DFT results

| compound | symmetry | system | method | remark | result | experimental value |
|---|---|---|---|---|---|---|
| ZrTaTi2Si4 (zirconium tantalum titanium silicide) | No. 65 | - | optB88-vdW | - | density of states within about 0.2 eV of the Fermi energy 0.572 states/eV per atom | - |
| In5As4Sb | No. 160 | - | GFN1-xTB (tight binding) | - | V/N 29 Å^3/atom | - |
| Nb2MnCoSb2 (niobium manganese cobalt antimonide) | No. 160 | uniaxially strained by +3% along [11-20], zero transverse strain | DFT-PBE | - | calculated E_gap 0.3 eV | - |
| Si2CGe | No. 156 | at 2 gigapascals | rev-vdW-DF2 | - | calculated E_gap 0.0 eV | - |
| rock-salt GaTe | No. 225 | at 4 gigapascals | DFT-PBEsol | - | unit-cell parameter a 5.689 Å; calculated density 7.120 g/cm3; avg. NN distance rNN 2.844 Å; mean distance d_avg of the 6 nearest atoms from the Ga site 2.844 Å | GaTe (monoclinic, C2/m) at ambient pressure: density = 5.44 g/cm³ |
| In3GaAs3Sb | No. 25 | - | DFT-PBE | doubtful: it includes the strain energy of another functional's geometry | formation energy -0.2 eV atom⁻¹ | - |
| Sn3STe2 | No. 139 | - | MACE-MPA-0 (machine-learned potential) | - | elastic stiffness c44 10.64 GPa; Poisson's ratio (Hill) 0.293; longitudinal sound speed in the polycrystalline material 3.387 km s⁻¹; transverse sound velocity vt of the polycrystalline aggregate 1.833 km s⁻¹; elastic-constant Debye temperature TD 195.5 K | - |
| HfSeTe | - | ultrathin sheet | PW91 | - | density of states within about 0.2 eV of the Fermi energy 0.231 states/eV per atom | - |
| HfZr2TiO8 | Pm | -0.75% biaxial strain in the (100) plane | PET-OMat-S+D3(BJ) (machine-learned potential) | - | ΔE vs. the undeformed cell 1.424 meV/atom; ⟨σ∥⟩ (tension positive) -2.712 GPa | - |
| Pb2HgCl6 (lead mercury chloride) | No. 139 | - | DFT-PBEsol | - | calculated density 5.715 g/cm3; avg. NN distance rNN 2.718 Å; unit-cell parameter a 5.345 Å; c lattice constant 16.84 Å; average first-shell bond length around the Cl site 2.971 Å | - |
| Cs2PtC2 | P-3m1 | -2.25% biaxial strain in the (10-10) plane | DFT-PBE | - | ΔE vs. the undeformed cell 14.73 meV/atom; ⟨σ∥⟩ (tension positive) -3.480 GPa | - |
| GeSiN2O | No. 9 | (100) in-plane biaxial strain of +1% | PET-OMAD-S (machine-learned potential) | - | ΔE vs. the undeformed cell 2.176 meV/atom; ⟨σ∥⟩ (tension positive) 2.556 GPa | - |